{"formula": "AlGa2P3", "sg": "P3m1, No. 156", "case": "(11-20) surface plane, slab thickness = 3.8 Å", "xc": "PBE+D3", "conduction band minimum below the vacuum level [eV]": 3.76}